When HfTi2N3 (#139) is calculated with PET-OMat-S (machine-learned potential), the bulk modulus K is 257 GPa. We ran DFT (PBEsol) on ZrPd2 (#139) and found that its formation energy from the elements is -0.8 eV/atom. We ran DFT (PBEsol) on wurtzite Si0.5Ge0.5 (#186) ((0001) plane strained biaxially by +1.2%) and found that its volume per atom is 22 Å3/atom. We ran DFT (PBEsol) on YGaN2 (P3m1) and found that its C33 is 179.3 GPa, its C44 is 30.00 GPa, its ν_VRH is 0.369, its longitudinal wave velocity of the polycrystalline aggregate is 5.813 km s⁻¹, its S-wave velocity of the polycrystalline material is 2.651 km s⁻¹ and its θD from the mean sound velocity is 363.8 K.